Calculated properties

Task: estimate the PBE0-D3(BJ)//ωB97X-D3(BJ) result for gaseous SeMe(tBu) (name: (tert-butyl)(methyl)selenium) (remark: not checked against measurements).
Answer: adiabatic ionisation potential (AIP) 7.82 eV

Q: What does ωB97M-V//ωB97X-D3(BJ) give for gaseous SbH(OtBu) (name: (tert-butoxo)hydridoantimony) (remark: not checked against measurements)?
A: The adiabatic ionisation potential (AIP) is 7.42 eV.

Task: estimate the ωB97M-V//ωB97X-D3(BJ) result for gaseous MoF5(hmds) (name: (bis(trimethylsilyl)amido)pentafluoromolybdenum) (remark: not checked against measurements; the ion is at best metastable).
Answer: adiabatic ionisation potential (AIP) 9.42 eV

Task: estimate the ωB97M-V//ωB97X-D3(BJ) result for gaseous V(NCO)3 (name: tris(isocyanato)vanadium) (remark: not checked against measurements; a structure keeps a stray imaginary mode).
Answer: adiabatic ionisation potential (AIP) 8.74 eV

Task: estimate the ωB97M-V//ωB97X-D3(BJ) result for gaseous Fe(CO)2(PF3) (name: dicarbonyl(trifluorophosphine)iron) (remark: not checked against measurements; a ground state's spin is unsure).
Answer: adiabatic ionisation potential (AIP) 6.64 eV

Task: estimate the B2GP-PLYP-D3(BJ)//ωB97X-D3(BJ) result for gaseous BCl2(hmds) (name: (bis(trimethylsilyl)amino)dichloroborane) (remark: not checked against measurements).
Answer: adiabatic ionisation potential (AIP) 8.54 eV

Task: estimate the ωB97M-V//ωB97X-D3(BJ) result for gaseous Hf(NiPr2)(OMe)2 (name: (diisopropylamido)dimethoxohafnium) (remark: not checked against measurements).
Answer: AIE (cation rearranges) 5.26 eV

Task: estimate the ωB97M-V//ωB97X-D3(BJ) result for gaseous Ti(OMe)3(OMe2) (name: (dimethyl ether)trimethoxotitanium) (remark: not checked against measurements).
Answer: adiabatic ionisation potential (AIP) 5.07 eV